formula & symmetry & method & La 5d PDOS per atom integrated over occupied states & normalized first moment of the occupied La 5d projected density of states about EF [eV] & La 4f PDOS per atom integrated over occupied states & normalized first moment of the occupied La 4f projected density of states about EF [eV] & Y 4d PDOS per atom integrated over occupied states & normalized first moment of the occupied Y 4d projected density of states about EF [eV] \\
\hline
LaY2Ni intermetallic & Pnma & r²SCAN & 2.5 & -1.41 & 0.2 & -1.30 & 2.0 & -1.28 \\